| Compound | Functional | Remark | Result |
|---|---|---|---|
| gaseous RhF6 | PBE0-D3(BJ) | - | energy of the broken-symmetry doublet relative to the quartet 44.4 kJ/mol |
| gaseous TaCl2 | r2SCAN-D4//PBE0-D3(BJ) | a ground state's spin is unsure | BS-doublet energy relative to the quartet state 16.4 kJ mol⁻¹ |
| gaseous IrCl2 | r2SCAN-D4//PBE0-D3(BJ) | spin-orbit coupling is treated only roughly | BS-doublet energy relative to the quartet state 41.6 kJ mol⁻¹ |
| gaseous WOI | r2SCAN-D4//PBE0-D3(BJ) | - | energy of the broken-symmetry doublet relative to the quartet 37.5 kJ/mol |
| gaseous TaF2 | PBE0-D3(BJ) | a ground state's spin is unsure | BS-doublet energy relative to the quartet state 24.3 kJ mol⁻¹ |
| gaseous MoHI2 | PBE0-D3(BJ) | - | BS-doublet energy relative to the quartet state 65.1 kJ mol⁻¹ |